Within a mean-field microkinetic model on RPBE//rev-vdW-DF2 (worse than guessing on published processes), Rh growth on Rh(111) by thermal ALD with cyclopentadienylrhodium dicarbonyl followed by NH3 and then H2 (doses: 10 Pa for 2 s then 100 Pa for 10 s then 100 Pa for 10 s, with 5 s purges) (remark: this model missed its lab check; the model has no sink for the precursor's carbon, so any that stays limits growth; no growth of Rh, with solid C favoured; that may be false, as this functional puts deposition too far uphill; not yet steady; a gap in growth may be false, as a full layer can jam in the model) is found to have a net Rh gain per ALD cycle at a substrate temperature of 200 °C of 0.021 atoms/nm².